DFT results

According to r2SCAN meta-GGA, Hf<sub>2</sub>ScZn<sub>9</sub> (space group R-3m) has a DOS at the Fermi level (SOC included) of 0.47 per eV per atom and an E<sub>coh</sub> with spin-orbit coupling of 2.72 eV per atom.